Computed values

* HfO2(001) (monoclinic, clean surface), surface Hf atom (bonded to 6 O; 0.9 Å below the adsorbate-free surface's top heavy atom) beside reacted AlMe2(OiPr) (split into C4H10AlO (on Hf and O) and CH3 (on Hf)), coverage 0.95 per nm²: PBEsol ΔSCF on r²SCAN+rVV10 geometries (remark: its lab check passed, but had no case like this; the surface is metastable, as it has a lower form; its calibration, in a metal, may not carry over; other products may be lower; less sure for a transition metal in a compound) BE(Hf 4f7/2) relative to E_vac of the surface prior to adsorption (single-line experimental calibration) 21.85 eV